First-principles data

Formula	Symmetry	Case	Functional	Remark	⁹¹Zr anisotropic hyperfine coupling constant b (A∥ = a + 2b) [MHz]
monoclinic ZrO2	P21/c	scandium on the zirconium site (ScZr), charge 0, spin 1/2, about C1 symmetry, nucleus: Zr with 7 O at 2.04 to 2.24 Å, 2.17 Å from the atom with the most spin	DD-PBE0 on HSE06 geometries	a lower, rearranged state exists; the isotropic part lacks core polarization	0.56